[DFT-r2SCAN] vacant Al site near the boundary between Al2O3 and Al0.25Ga0.75N(0001), 4.1 Å into the Al0.25Ga0.75N from interface 2, the N face, (000-1), of Al0.25Ga0.75N against Al2O3, at a site bonded to 4 N (remark: one site in one model; a broken-symmetry spin state; the same calculation in HSE06 missed its lab check): U_eff = E(q+1) + E(q−1) − 2E(q) at q = 0 = 0.82 eV